Simulation summary

CdMg2N2 (I4/mmm, No. 139), (110) face, film thickness 8.8 Å / DFT-HSE06 / calculated band gap 1.33 eV
Ga4NP2As (P3m1), neutral Ga interstitial, 32-atom cell / vdW-DF-C09 / density of states within about 0.4 eV of the Fermi level 0.102 states/eV per atom